BaSrNi2Sn2 (Cm), -0.75% biaxial strain in the (001) plane by LDA => density of electronic states g(E) within roughly 0.2 eV on either side of the Fermi level 0.587 states/eV per atom
Sr2RhCoSi2 (P-4m2) by AM05 (remark: doubtful: it includes the strain energy of another functional's geometry) => formation energy from the elements -0.62 eV/atom
Sr2SH2 (P-3m1) by TPSS => electron band mass 0.61 m_e
CaTiAs2O8 (C2/m) by WC (remark: doubtful: it includes the strain energy of another functional's geometry) => formation energy from the elements -1.98 eV/atom
CrRh2 (Pnma) by MACE-MPA-0 (machine-learned potential) => formation energy from the elements -0.08 eV/atom
CaMn2P2 (I4/mmm) by LDA => calculated E_gap 0.00 eV
NiAs-type PtBi (P63/mmc) by r²SCAN => volumetric mass density 14.57 g/cm3, mean nearest-neighbour distance 2.826 Å, lattice parameter a 4.383 Å, lattice parameter c 5.536 Å, mean bond length between the Bi site and its 6 nearest neighbours 2.884 Å [lab value: a = 4.315, c = 5.49 Å (NiAs type)]
Pb2Y2ZnW2O12 (R-3), +1% biaxial strain in the (0001) plane by GGA-PBEsol => average volume per atom 12.6 Å3/atom
As2STe2 (P2/m) by HSE06+D3(BJ) => calculated E_gap 0.56 eV
PdAg2Sn4 (C2/m) by r²SCAN => lattice parameter a 13.05 Å, lattice parameter b 4.346 Å, lattice parameter c 5.721 Å, volumetric mass density 8.424 g/cm3, mean nearest-neighbour distance 2.750 Å, lattice parameter β (conventional cell) 104.4 degrees
BAl4AsSb4 (Imm2) by optPBE-vdW (remark: doubtful: it includes the strain energy of another functional's geometry) => formation energy from the elements -0.03 eV/atom
ReMo2PtSe8 (P2/m) by SOGGA (remark: doubtful: it includes the strain energy of another functional's geometry) => formation energy from the elements -0.24 eV/atom
PbMgSn2Te4 (Cmmm) by GGA-PBEsol => formation energy from the elements -0.44 eV/atom
K2InBiBr6 (R3) by GGA-PBEsol => lowest optical phonon frequency at Γ (imaginary shown as negative) 36.59 cm^-1
C40 chromium disilicide, -2% uniaxial strain along [11-20] by HSE => lattice parameter c 6.305 Å, volumetric mass density 5.315 g/cm3, mean nearest-neighbour distance 2.437 Å, shortest Si–X distance (X in the first shell) 2.435 Å, maximum first-shell bond length around silicon 2.529 Å, strain averaged over the two transverse directions 0.353 % [lab value: unstrained CrSi2 (P6222): density 5 g/cm³ (300 K); unstrained CrSi2 (hexagonal C40, P6222): a = 4.428, c = 6.369 Å]
Fe3Co2Pd (P-3m1) by r²SCAN => density of electronic states g(E) within roughly 0.2 eV on either side of the Fermi level 0.997 states/eV per atom, DOS spin polarization near EF -72.09 %, maximum atom-resolved spin moment 3.122 μ_B
Mn2Fe5Co (P3m1) by r²SCAN (remark: doubtful: a missing or small moment may come from starting with too little spin, or none) => lattice parameter a 2.442 Å, lattice parameter c 15.49 Å, volumetric mass density 9.300 g/cm3, mean nearest-neighbour distance 2.385 Å
Mn2Fe2PtNi3 (C2/m) by PBEsol+DMFT => max. long-lived d moment (PM state) 3.200 μ_B, maximum instantaneous local moment of a d shell 3.441 μ_B
Ca4ZnPb2 (R-3m) by PET-MAD-S 1.6 (machine-learned potential) => average volume per atom 31.2 Å3/atom
IrCu8 (I4/mmm) by GGA-PBEsol => calculated E_gap 0.00 eV
Nb2V3Pt (Cmmm) by SevenNet-l3i5 (machine-learned potential) => lowest optical phonon frequency at Γ (imaginary shown as negative) 61.99 cm^-1
AgAlSiTe2Se2 (C2), C2 order with 33% unlike pairs by r2SCANh => calculated E_gap 2.12 eV
AlSr2NbO6 (P4/mmm) by MACE-MPA-0 (machine-learned potential) => lowest optical phonon frequency at Γ (imaginary shown as negative) 55.86 cm^-1
Mg4Pt2GaSn (P-6m2), -0.5% uniaxial strain along [1-100] by GGA-PBEsol => density of electronic states g(E) within roughly 0.2 eV on either side of the Fermi level 0.182 states/eV per atom, strain energy 0.151 meV atom⁻¹, tension-positive uniaxial stress -0.579 GPa